InNbO4 (F-43m) by r²SCAN+D3(BJ)-ATM → formation enthalpy -2.22 eV/atom
RuRhNiAl3 (P4mm, no. 99) by r²SCAN → formation enthalpy -0.89 eV/atom
RbNbTe2 (P-6m2, no. 187) by PBEsol → formation enthalpy -0.63 eV/atom
MgPb3S2Se2 (R3m, no. 160) by r²SCAN → formation enthalpy -0.86 eV/atom
In2Al4AsP3Sb2 (C2, no. 5) by PET-MAD-S 1.6 (machine-learned potential) → formation enthalpy -0.43 eV/atom
CuPdP (F-43m, no. 216) by HSE06 → formation enthalpy -0.27 eV/atom
LuAlO3 (R32, no. 155) by optB88-vdW (remark: doubtful: it includes the strain energy of another functional's geometry) → formation enthalpy -3.47 eV/atom
Rb2AuCl (P4/mmm, no. 123) by PET-OMat-S (machine-learned potential) → formation enthalpy -1.15 eV/atom
ordered ScAs0.75Sb0.25 (Cmmm, no. 65) by HSE06 (remark: doubtful: it includes the strain energy of another functional's geometry) → formation enthalpy -1.46 eV/atom
Na3CdF6 (R3, no. 146) by BEEF-vdW → formation enthalpy -2.42 eV/atom
BaPtZnGe2 (I-4m2, no. 119) by PET-OMAD-S (machine-learned potential) → formation enthalpy -0.57 eV/atom
AgCuSn4 (P4/mmm) by r²SCAN+D3(BJ) → formation enthalpy 0.11 eV/atom
CsAgF2 (R-3m, no. 166) by PET-MAD-S 1.6+D3(BJ) (machine-learned potential) → formation enthalpy -1.95 eV/atom
ordered CaTe0.2Se0.8 (Immm, no. 71) by optB86b-vdW (remark: doubtful: it includes the strain energy of another functional's geometry) → formation enthalpy -2.02 eV/atom
YNiSb (P6_3/mmc, no. 194) by PET-OMat-S (machine-learned potential) → formation enthalpy -0.82 eV/atom
LiNaSO4 (I-4) by PBEsol+D3 → formation enthalpy -1.95 eV/atom
TiZn3 (P63/mmc) by rMS-RPBEl (remark: doubtful: it includes the strain energy of another functional's geometry) → formation enthalpy -0.20 eV/atom
LaNi2Ga (P6_3/mmc, no. 194) by PET-OMat-S (machine-learned potential) → formation enthalpy -0.52 eV/atom
Zr4GaO2S (P-6m2, no. 187) by PBEsol → formation enthalpy -1.79 eV/atom
Ga6PNSb4 (C222, no. 21) by HSE06 → formation enthalpy -0.10 eV/atom
Mg5TaO6 (C2/m, no. 12) by vdW-DF2 (remark: doubtful: a missing or small moment may come from starting with too little spin, or none) → formation enthalpy -2.59 eV/atom
NbWGeC3 (P3m1, no. 156) by HSE06 → formation enthalpy 0.45 eV/atom
LiNa2AgI4 (I-42m, no. 121) by PBEsol → formation enthalpy -1.09 eV/atom
CdNi2Si2 (I4/mmm, no. 139) by r²SCAN → formation enthalpy -0.14 eV/atom